{"compound": "Ta₄Mo₃", "space_group": "C2/m", "method": "r2SCAN", "absorption of a small sphere in water (400 to 700 nm) [μm²/μm³]": 11, "absorption of a small sphere in water (700 to 1350 nm) [μm²/μm³]": 4.5}
{"compound": "Ca₄Cu₂Au₅", "space_group": "P2/m", "method": "r2SCAN", "absorption of a small sphere in water (400 to 700 nm) [μm²/μm³]": 24, "absorption of a small sphere in water (700 to 1350 nm) [μm²/μm³]": 10}
{"compound": "LaPdAuSi₂", "space_group": "I4̄m2", "method": "r2SCAN", "absorption of a small sphere in water (400 to 700 nm) [μm²/μm³]": 19, "absorption of a small sphere in water (700 to 1350 nm) [μm²/μm³]": 7.6}
{"compound": "AgGa₂Al", "space_group": "R3m", "method": "r2SCAN", "absorption of a small sphere in water (400 to 700 nm) [μm²/μm³]": 4.7, "absorption of a small sphere in water (700 to 1350 nm) [μm²/μm³]": 1.3}
{"compound": "TiV₃N₄", "space_group": "Pm3̄m", "method": "r2SCAN", "absorption of a small sphere in water (400 to 700 nm) [μm²/μm³]": 21, "absorption of a small sphere in water (700 to 1350 nm) [μm²/μm³]": 3.7}
{"compound": "MnCu₅Sn₂", "space_group": "P4/mmm", "method": "r2SCAN", "absorption of a small sphere in water (400 to 700 nm) [μm²/μm³]": 18, "absorption of a small sphere in water (700 to 1350 nm) [μm²/μm³]": 4.1}
{"compound": "Ru₂ZrGa", "space_group": "Fm3̄m", "method": "r2SCAN", "absorption of a small sphere in water (400 to 700 nm) [μm²/μm³]": 9.3, "absorption of a small sphere in water (700 to 1350 nm) [μm²/μm³]": 7.1}
{"compound": "Sc5PdPt4", "space_group": "P4/mmm", "method": "r2SCAN", "absorption of a small sphere in water (400 to 700 nm) [μm²/μm³]": 33, "absorption of a small sphere in water (700 to 1350 nm) [μm²/μm³]": 5.3}
{"compound": "Ni₂PdGa", "space_group": "P4/mmm", "method": "r2SCAN", "absorption of a small sphere in water (400 to 700 nm) [μm²/μm³]": 15, "absorption of a small sphere in water (700 to 1350 nm) [μm²/μm³]": 3.0}
{"compound": "Cu₆Zn₂Al", "space_group": "C2/m", "method": "r2SCAN", "absorption of a small sphere in water (400 to 700 nm) [μm²/μm³]": 22, "absorption of a small sphere in water (700 to 1350 nm) [μm²/μm³]": 1.2}
{"compound": "CaSn₂Sb", "space_group": "P4/mmm", "method": "r2SCAN+rVV10", "absorption of a small sphere in water (400 to 700 nm) [μm²/μm³]": 11, "absorption of a small sphere in water (700 to 1350 nm) [μm²/μm³]": 2.0}
{"compound": "Mg₆IrPt₅", "space_group": "P2/m", "method": "r2SCAN", "absorption of a small sphere in water (400 to 700 nm) [μm²/μm³]": 19, "absorption of a small sphere in water (700 to 1350 nm) [μm²/μm³]": 3.9}